* diamond cubic Si (Fd-3m), nearest-neighbor V<sub>Si</sub>–C<sub>Si</sub> pair, charge -2, atom: Si with 1 C at 1.86 Å and 3 Si at 2.37 to 2.41 Å, 1.9 Å from the defect: r2SCAN ΔSCF (remark: such values missed their lab check; the ground state's spin is unsure; one k-point can split like atoms by about 0.3 eV; the frozen core may make Si's shifts 10 to 20% too large) ΔE<sub>B</sub>(Si 2p) relative to the perfect crystal -0.27 eV, Si 2p initial-state CLS vs. defect-free bulk -0.35 eV, ΔE<sub>B</sub>(Si 2p) due to final-state effects (vs. the pristine host) 0.08 eV
* a-InGaZnO<sub>4</sub>, O atom (bonded to 2 Ga and 1 Zn; 3.30 Å from the defect) at interstitial H (charge +1; as a hydroxyl; nearest metals Zn at 2.2 Å, Zn at 2.4 Å, In at 2.5 Å, Ga at 2.7 Å and Ga at 2.8 Å): DFT-r2SCAN (remark: such values missed their lab check; a learned potential made the glass) ¹⁷O quadrupole coupling C_Q (eQV_zz/h) 6.27 MHz, EFG tensor asymmetry 0.29
* amorphous In-Ga-Zn-O (In:Ga:Zn = 1:1:2), H atom (neighbours Zn at 1.70 Å (which has 4 O), Ga at 1.96 Å (4 O); nearest O at 2.15 and 2.32 Å) at interstitial H (charge 0; as H on metal; nearest metals Zn at 1.7 Å, Ga at 2.0 Å, Zn at 2.3 Å, Ga at 2.5 Å and Ga at 3.4 Å): LAK on r2SCAN geometries (remark: a learned potential made the glass; the structure isn't a minimum in HSE06; this form is never the stable one in HSE06) ¹H isotropic hyperfine parameter a 756 MHz, smallest-magnitude principal value of the ¹H hyperfine tensor 753 MHz, intermediate-magnitude principal value of the ¹H hyperfine tensor 756 MHz, ¹H A-tensor principal value (largest by absolute value) 760 MHz
* single Li atom on freestanding monolayer h-BN with a single B vacancy whose 3 rim atoms are exchanged for O: r2SCAN+rVV10 (remark: this method missed its lab check) maximum binding energy over all sites, relative to the free atom (positive = bound) 1.08 eV, transition-state energy for penetration relative to the free atom -0.14 eV, formation energy at the most stable site, referenced to bulk Li 0.54 eV, transition-state energy for passing through the sheet, relative to bulk Li 1.48 eV, energy of the lowest-energy site referenced to the adatom on the pristine sheet -0.93 eV, energy relative to an adatom on the pristine sheet at the transition state for passing through 0.00 eV
* gaseous Ga(CF3)3⁻, doublet, anion of: tris(trifluoromethyl)gallium: ωB97X-D3(BJ) Hirshfeld charge on Ga 0.10 e, Hirshfeld charge on each trifluoromethyl ligand -0.37 e, Hirshfeld spin population on the Ga atom 0.74, Hirshfeld spin population on each trifluoromethyl ligand 0.09
* an adlayer of Al(CH3) on Mo(321), 1.11 nm² cell: r2SCAN+rVV10//rev-vdW-DF2 (remark: not checked against measurements; a forced packing, past saturation) adsorbate formation energy averaged over the layer, 13.5 nm⁻², with chemical potentials set by Al(s), CH<sub>4</sub>(g) and H<sub>2</sub>(g) -0.16 eV
* α-cristobalite SiO<sub>2</sub>(101) slab bearing 4.9 single silanols (≡Si-OH) per square nanometer of surface, band of the rock of CH3 bonded to C (mixed with the C-C stretch of CH2 bonded to C and Si; skeletal bend at Si bonded to C, two Cl and O; the lower in wavenumber of 2 such; one mode per cell) at the reacting site after the step O-H* + Si(nPr)Cl3 → O-Si(nPr)Cl2* + HCl, slab model with a cell area of 1.6 nm²: rev-vdW-DF2 (remark: not checked against measurements; the product may have lower forms) surface-normal component of the infrared intensity per cell 0.0 km/mol
* aqueous cleavage of the Si-O bond of Si(OSi(OH)3)2(OH)-OSi(OH)3 (a cluster model of SiO2) by OH⁻, 1 M etchant, 3 more waters treated explicitly, associative channel: ωB97M-V/SMD//B3LYP-D4 (remark: this method missed its lab check) ΔG‡(25 °C, largest rise from reactants or any earlier minimum) 62.8 kJ mol⁻¹, log10 of the Eyring rate constant per bond (s⁻¹) at 25 °C and 1 M etchant 1.8, base-10 logarithm of the second-order rate constant per bond in L/(mol·s) from the Eyring equation at 25 °C and infinite dilution 9.7
* W(cyclo[CCHCHCHCHCH])(C<sub>6</sub>H<sub>6</sub>) on W(110): rev-vdW-DF2 (remark: this method missed its lab check) energy of formation from W(s), CH<sub>4</sub>(g) and H<sub>2</sub>(g) 9.39 eV
* (001)-oriented monoclinic HfO<sub>2</sub> after surface hydroxylation (7.6 × 10¹⁴ OH/cm² in bridging sites), C atom (in C6H16HfN2; bonded to 3 H and C; one of 2 alike) of the adsorbed product of the step O-H* + O-Hf(NEtMe)3* → (O)2Hf(NEtMe)2* + HNEtMe (earlier: Hf(NEtMe)4 binds at O-H and loses NEtMe as HNEtMe), adsorbate coverage of 0.95 per nm²: r2SCAN ΔSCF on r2SCAN+rVV10 geometries (remark: its lab check passed, but had no case like this; the product may have lower forms) E<sub>B</sub>(C 1s) (adsorbate-free surface E<sub>vac</sub> = 0, calibrated to one experimental line) 289.52 eV
* alpha-As<sub>2</sub>Se<sub>3</sub>, Cu<sub>i</sub>: r2SCAN+rVV10 nearest-neighbor Cu-Se distance (charge state +1) 2.38 angstrom, nearest-neighbor Cu-As distance (charge state -1) 2.33 angstrom
* fluorinated wurtzite ZnO(10-10), with 11.9 F per nm², ligand transfer F* + GaCl3 → Cl* + GaFCl2, which hands Cl to a top Zn atom (originally bonded to 4 F and 1 O), 1.34 nm² cell: ωB97M-V//r2SCAN+rVV10 (remark: not checked against measurements; the surface is metastable, as it has a lower form) adsorption energy of the unreacted molecule (negative = exothermic) -1.24 eV, ΔE<sub>rxn</sub> (separated reactants → separated products, lowest-energy surface configuration found) -0.21 eV
* free-standing ZrO<sub>2</sub> slab (parent phase: polar orthorhombic Pca21, orientation: (001), cation layers: 4), polar axis along c, 2 H<sub>2</sub>O adsorbed on each surface and 1 H⁺ transferred from the positive to the negative surface per 27 Å² cell: r2SCAN+rVV10 (remark: not checked against measurements) cation interlayer distance d_1,2, counted from the positive polar face 2.536 angstrom, cation interlayer distance d_2,3, counted from the positive polar face 2.538 angstrom, cation interlayer distance d_3,4, counted from the positive polar face 2.527 angstrom
* coherent epitaxial Au film on Ta(100), 2 atomic layers: r2SCAN+rVV10 vacuum level relative to the Fermi level 4.33 eV, d<sub>min</sub> between first-ML atoms and substrate Ta 2.81 angstrom, atoms-in-molecules (AIM) charge per atom of the first layer -0.64 e, magnitude of the Hirshfeld spin moment per top-layer atom 0.00 μB, d-band center of the top layer relative to the Fermi level -3.89 eV
* clean Cu(111) surface, reaction Ru(EtCp)2 → C14H17Ru* + H* (by C-H scission; Ru(EtCp)2 = bis(ethylcyclopentadienyl)ruthenium) at a full inhibitor layer of 2,2,6,6-tetramethyl-3,5-heptanedione (enol) (bound by Hthd → C11H19O2* + ½ H2; 1.3 per nm²), 1.48 nm² periodic slab model: rev-vdW-DF2//r2SCAN+rVV10 (remark: not checked against measurements; the inhibitors move aside, over an unknown barrier) transition-state energy referenced to the reactants at infinite separation 0.99 eV, activation energy E<sub>a</sub> referenced to the adsorbed state 1.64 eV, shift of the transition-state energy by the inhibitor, inhibited less uninhibited surface, each at its best site 0.65 eV, energy change of reaction from isolated reactants to adsorbed products 0.26 eV
* 4H-SiC (P63mc), vacancy of C next to a vacancy of Si, 4H polytype, charge -1, spin 1/2, on the quasi-cubic site of C and the quasi-cubic site of Si, about Cs symmetry, nucleus: Si with 4 C at 1.80 to 1.92 Å, 4.84 Å from the atom with the most spin, mean of 2 alike: DD-PBE0 on HSE06 geometries (remark: the isotropic part lacks core polarization) isotropic hyperfine interaction with the ²⁹Si nucleus 3.80 MHz, anisotropic part b of the silicon-29 hyperfine interaction (where A∥ = a + 2b) -0.71 MHz
* gaseous Al(hfac), name: (hexafluoroacetylacetonato)aluminium: ωB97M-V//ωB97X-D3(BJ) spin multiplicity of the ground state 1
* polar orthorhombic (Pca21) HfO2 with Ce on 12.5% of the cation sites, (001) film at 0% biaxial strain, one quasi-random Hf28Ce4O64 cell: r2SCAN+rVV10 effective coordination number of cerium 6.7, mean bond length at Ce sites 2.268 angstrom, effective coordination number of hafnium 6.8, mean bond length at Hf sites 2.136 angstrom, effective coordination number of oxygen 3.4, mean bond length at O sites 2.146 angstrom
* antipolar o-Hf<sub>0.5</sub>Zr<sub>0.5</sub>O<sub>2</sub> (Pbca) with 3.12% Mg cation substitution compensated by 1.56% vacancies on the O sublattice, Zr<sub>16</sub>Hf<sub>15</sub>MgO<sub>63</sub> SQS supercell, one configuration, matched to the polar phase's (001) plane at 0% biaxial strain, own lowest-energy orientation: DFT (LDA) (remark: not checked against measurements) shortest edge length of the pseudo-cubic unit cell 4.996 angstrom, intermediate pseudocubic lattice parameter 5.017 angstrom, longest pseudocubic lattice parameter 5.188 angstrom
* Sc-doped layered hexagonal AlN (50% of cation sites, layers held flat), lattice-matched in plane to wurtzite (0001), biaxially strained by 0%, one SQS supercell (Al<sub>24</sub>Sc<sub>24</sub>N<sub>48</sub>): HSE06 on r2SCAN+rVV10 geometries (remark: this method missed its lab check) calculated VBM–CBM gap (counting any defect levels) 2.03 eV
* BN (F-43m), intrinsic-type stacking fault on the (111) plane, ε<sub>xx</sub> = ε<sub>yy</sub> = +2%, with x and y in the plane: DFT-r2SCAN normal displacement across the fault (positive for expansion) 0.041 angstrom, electron potential-energy step across the fault, towards the cation face 0.110 eV
* free-standing monolayer 1T-PtSe2: G0W0 from r2SCAN calculated bandgap energy (E<sub>g</sub>) 2.35 eV
* isolated As⁰–Tl⁰ atom pair, lowest state found, classical two-body scattering using the repulsive portion of V(R), COM collision energy: scalar-relativistic r2SCAN (remark: not checked against measurements) transport cross section at 100 eV 4.91 Å², transport cross section at 300 eV 3.22 Å², transport cross section at 1000 eV 1.85 Å², transport cross section at 3000 eV 1.02 Å²
* clean TiN(100), C atom (bonded to 2 H and 2 C; one of 2 alike) of intact adsorbed (benzene)(1,3-cyclohexadiene)ruthenium, adsorbate coverage of 0.86 per nm²: r2SCAN on r2SCAN+rVV10 geometries (remark: partly dissociated, with a bond stretched by over 18%; the hole is probably overscreened in this small cell; a charge-transfer final state, so the main line may lie higher) q<sub>Bader</sub>(C) with the core hole (hole charge included) -1.04 e, Bader electron gain ΔN of the adsorbate in response to core ionization (overestimates the transferred charge) 0.76